Computed values

[r2SCAN on HSE06 geometries] indium gallium zinc oxide (P2/m, No. 10), substitutional tin impurity at the indium site adjacent to a zinc antisite on the gallium site, Ga and Zn ordered in rows, charge +1, spin 1/2, on the In site with 6 O at a mean 2.19 Å, about Cs symmetry, nucleus: Zn with 5 O at 1.96 to 2.19 Å, 2.07 Å from the atom with the most spin, mean of 2 alike: quadrupole coupling constant of ⁶⁷Zn = 15.5 MHz, Voronoi spin population of the atom = 0.009 electrons